- Y16CuSi11 (yttrium copper silicide) (P-4): r2SCAN meta-GGA D_calc 4.39 g/cm³, decomposition energy (negative if stable) 47 meV per atom, E_coh per atom 5.08 eV atom⁻¹, N(EF) 0.25 per eV per atom
- Zr6PtSb2 (zirconium platinum antimonide) (P-62m): HSE06 hybrid DFT calculated energy band gap 0.00 eV
- PdHf24Ti7O64 (palladium hafnium titanium oxide) (Cm): r2SCAN meta-GGA ΔEf -3.55 eV atom⁻¹
- Ge2Mo3Si4 (I4/mmm): r2SCAN meta-GGA shear modulus 179 GPa, modulus of elasticity in tension 415 GPa
- Sr2RuMoO8 (strontium ruthenium molybdenum oxide) (I-4): r2SCAN, with faces that a learned potential relaxed and DFT didn't E_form of a 5 nm particle from MLFF-relaxed slabs not re-relaxed in DFT -2.213 eV atom⁻¹
- TiAs (titanium arsenide) (P63/mmc), O in an interstitial position (O_i): LAK (remark: in a cell of 24 atoms) binding energy of an extra oxygen atom to the host lattice 1.29 eV, relaxation volume of one O interstitial 13.5 Å^3
- CaLaGe3 (calcium lanthanum germanide) (Cmcm), (150) slab: r2SCAN meta-GGA specific surface energy 0.67 J/m^2
- NaCu2VO4 (sodium copper vanadium oxide) (C2/c), (11-2) slab: r2SCAN meta-GGA specific surface energy 0.39 J/m^2
- HgZn4S5 (mercury zinc sulfide) (I-4), (120) slab: r2SCAN meta-GGA specific surface energy 0.47 J/m^2
- BiInO4 (bismuth indium oxide) (P2/c): r2SCAN+rVV10 ΔEf -1.37 eV atom⁻¹
- Pb8La4V5S22 (lead lanthanum vanadium sulfide) (P-1): r2SCAN+rVV10 D_calc 5.98 g/cm³, decomposition energy (negative if stable) 2 meV per atom, E_coh per atom 4.78 eV atom⁻¹
- α-quartz-type GaAsO4 (P3121): r2SCAN+rVV10 D_calc 4.34 g/cm³, E_coh per atom 4.60 eV atom⁻¹; vs experiment: density = 4.2 g/cm³ (hexagonal, calculated from X-ray cell)
- La-Ir-Ga compound La6IrGa2 (P-62m), (10-10) slab: DFT (PBEsol) specific surface energy 0.87 J/m^2
- La5N4O (I4/m): DFT (PBEsol) B0 136 GPa
- Ni6GaO8 (nickel gallium oxide) (Fm-3m): r2SCAN meta-GGA B0 191 GPa
- TaIrSi (tantalum iridium silicide) (Pnma), H in an interstitial position (H_i): r2SCAN meta-GGA binding energy of an extra hydrogen atom to the host lattice -0.63 eV, relaxation volume of one H interstitial 1.8 Å^3, net cell magnetic moment change ΔM for one added H atom 0.00 μB
- Ag7AuF4 (silver gold fluoride) (P3m1): r2SCAN meta-GGA calculated energy band gap 0.00 eV
- Hf2N2Te (Immm): r2SCAN meta-GGA D_calc 8.90 g/cm³, E_coh per atom 6.56 eV atom⁻¹
- B4Hf2N4Zr5 (R-3m), (0001) slab: r2SCAN meta-GGA specific surface energy 2.06 J/m^2
- AlBa12Ga3O24Te2 (Amm2), (010) slab: r2SCAN+rVV10 ionisation energy I at the semilocal level 3.22 eV, semilocal EA 0.28 eV
- BaCaH4 (barium calcium hydride) (P-1): r2SCAN meta-GGA shear modulus 17 GPa, modulus of elasticity in tension 43 GPa
- Ba5In3HfTa3O18 (C2/m), neutral In vacancy, In-rich: r2SCAN meta-GGA formation enthalpy 0.50 eV
- Ni5B4 (nickel boride) (P21/m): revTPSS D_calc 7.70 g/cm³, N(EF) 0.41 per eV per atom
- GeHg10S8Se4Tc (Pc): r2SCAN+rVV10 atomic volume 25.5 A^3/atom
- LuO4P (I41/a), Ag in an interstitial position (Ag_i): the study of a defect (r2SCAN, against HSE06's band edges) E_form (mid-gap Fermi level, growth conditions favoring the defect) 7.18 eV, mid-gap formation enthalpy ΔHf of the Ag interstitial (Δμ_Ag = 0 relative to the element) 7.18 eV
- FGdGe17O47Si6 (P1): r2SCAN meta-GGA shear modulus 26 GPa, modulus of elasticity in tension 63 GPa
- K47Mg8Hg2I63 (potassium magnesium mercury iodide) (Pmm2): HSE06 hybrid DFT calculated energy band gap 2.00 eV
- NaAlSe2 (sodium aluminum selenide) (I4/mcm), start: r²SCAN: GW (G0W0@r2SCAN) calculated energy band gap 4.00 eV
- C8Ga3HgSnTa12 (P3m1): r2SCAN meta-GGA ΔEf -0.57 eV atom⁻¹
- AsCa2Li2Sb (Pmc21): r2SCAN+rVV10 D_calc 3.60 g/cm³, decomposition energy (negative if stable) 18 meV per atom, E_coh per atom 3.41 eV atom⁻¹
- SnTe5 (tin telluride) (P2/m), (001) slab: r2SCAN+rVV10 E_vac − EF 4.73 eV
- BeBCN3 (C2221): r2SCAN meta-GGA D_calc 3.40 g/cm³, decomposition energy (negative if stable) 136 meV per atom, E_coh per atom 6.04 eV atom⁻¹